Simulation summary

formula  space group  system  theory  surface energy per unit area [J m-2]
Y4PdGa12 intermetallic  #229  (111) face  r2SCAN meta-GGA  1.1